Computed values

r2SCAN gives bulk InAs (F-43m) in which Ge substitutes for 6.25% of the In (N_Ge = 1.1×10²¹ cm⁻³) (regular array of uncharged dopant atoms, r2SCAN+rVV10-optimized cell of the undoped host, spin-orbit effects omitted) (remark: not checked against measurements; the sampled k-points may miss some valleys) a Fermi level above the conduction band edge (undoped host with as many electrons in jellium) of 1.451 eV.

HSE06 on r²SCAN geometries gives In-site-doped InP (F-43m) with 6.1×10²⁰ Si atoms per cm³ (3.12% of that sublattice) (regular array of uncharged dopant atoms, r2SCAN+rVV10-optimized cell of the undoped host, spin-orbit effects omitted) (remark: not checked against measurements) a Fermi level above the conduction band edge (undoped host with as many electrons in rigid bands) of 0.979 eV and a density of states at the Fermi level (undoped host with as many electrons in rigid bands) of 3.7e+21 per eV per cm³.

HSE06 on r²SCAN geometries gives As-site-doped GaAs (F-43m) with 8.1×10²⁰ Te atoms per cm³ (3.7% of that sublattice) (neutral dopants arranged periodically, fixed undoped r2SCAN cell, without spin-orbit interaction) (remark: not checked against measurements) a Fermi level above the conduction band edge (undoped host with as many electrons in rigid bands) of 0.765 eV and a density of states at the Fermi level (undoped host with as many electrons in rigid bands) of 5.6e+21 per eV per cm³.

TASK on r²SCAN geometries predicts that the monoclinic β polymorph of Ga2O3 (C2/m) with Ga-site Hf doping (site fraction 4.17%, dopant density 1.6×10²¹/cm³) (dopants: neutral and periodic, site neighbors: 6 O, lattice: undoped r2SCAN, site symmetry: m, SOC: off) (remark: not checked against measurements) has a Fermi level above the conduction band edge of 1.250 eV.